When an O atom (bonded to 1 In, 2 Ga and 1 Zn; 3.11 Å from the defect) at an O vacancy (charge 0; the missing O was bonded to 2 In and 1 Ga; nearest metals Ga at 1.5 Å, In at 1.8 Å, In at 2.4 Å, Zn at 3.2 Å and Zn at 3.2 Å) in melt-quenched amorphous InGaZnO4 (quench rate 3 K/ps) is calculated with DFT (r2SCAN) (remark: such values missed their lab check; a learned potential made the glass), the nuclear quadrupole coupling constant C_Q of ¹⁷O is 1.37 MHz and the asymmetry parameter η of the electric field gradient tensor is 0.53.